Crystal; Space group; Theory; Average of the 12 shortest interatomic distances from the Pd site [Å]
Co3Pd; C2/m; PBE; 2.609
Fe3CoPd8; P2/m; LDA; 2.663